Simulation summary

Q: What does r2SCAN-D4/SMD//B3LYP-D4 with 12 explicit outer waters give for [Ni(NH$_{3}$)$_{5}$(H$_{2}$O)]²⁺ + NH$_{3}$ ⇌ [Ni(NH$_{3}$)$_{6}$]²⁺ + H$_{2}$O in water (remark: the same calculation in ωB97M-V/SMD missed its lab check; the method's mean absolute error on like measurements is 1.9 log units)?
A: The log10 of the stability constant at 25 °C is -1.4.

Task: estimate the r2SCAN ΔSCF on r2SCAN+rVV10 geometries result for a Hf atom (in C4H15HfN4; bonded to 3 N, and to 2 N of the surface) of the adsorbed product of the step N-Hf(NMe2)3* + N2H4 → N-Hf(NMe2)2(NHNH2)* + HNMe2 (earlier: Hf(NMe2)4 binds at N-H and loses NMe2 as HNMe2) on Si$_{3}$N$_{4}$(0001) (β phase, NH$_{2}$: 6.0 nm⁻², NH: 6.0 nm⁻²) (coverage = 0.67/nm2) (remark: its lab check passed, but had no case like this; its calibration, in a metal, may not carry over; the product may have lower forms; less sure for a transition metal in a compound).
Answer: Hf 4f7/2 XPS peak position on a binding-energy scale zeroed at the adsorbate-free surface's vacuum level and calibrated with one measured line 19.08 eV

Task: estimate the rev-vdW-DF2 on r2SCAN+rVV10 geometries result for one iridium atom on an unsupported, defect-free monolayer of 1H-MoSe$_{2}$ (remark: not checked against measurements).
Answer: penetration barrier through the sheet from the landing site 1.10 eV and permeation barrier across the sheet, referenced to the lowest-energy site 1.15 eV

Q: What does RPA+rSE@PBEsol//r2SCAN+rVV10 give for ZnEt2 adsorbed on a free monolayer of MoS2 (0.72 intact molecules per nm²) (remark: not checked against measurements)?
A: The E$_{ads}$ (negative for stable adsorption) is -0.51 eV.